Computed values

1. NbPt2Al3 [P4/mmm]: LDA average volume per atom 14.7 Å³ per atom
2. Y₂Sb [P4/nmm]: PBEsol average volume per atom 27.2 Å³ per atom
3. La₃RuSn [Pm3̄m]: optPBE-vdW average volume per atom 32.8 Å³ per atom
4. Hf₂IrAl₅ [C2/m]: PET-OMat-S (machine-learned potential) average volume per atom 17.2 Å³ per atom
5. BaAs2O6 [C2/c]: HSE06 average volume per atom 14.3 Å³ per atom
6. La₄Ru₄AlGa [C2], biaxially strained by -1.2% in the (100) plane: r2SCAN average volume per atom 21.9 Å³ per atom
7. Nb₃VCr₂Co₂ [Pmm2]: PET-OMat-S (machine-learned potential) average volume per atom 14.1 Å³ per atom
8. CS2 [P42/mnm]: rVV10 average volume per atom 25.6 Å³ per atom
9. InHF₂ [P6₃/mmc]: r2SCAN average volume per atom 18.7 Å³ per atom
10. YZnIn [P6̄m2]: PET-MAD-S 1.6 (machine-learned potential) average volume per atom 22.6 Å³ per atom
11. CuAgP₂N₄ [I4̄]: PBEsol average volume per atom 10.2 Å³ per atom
12. Ta₂IrAl₃ [P6₃/mmc], under 8 GPa pressure: r2SCAN average volume per atom 14.7 Å³ per atom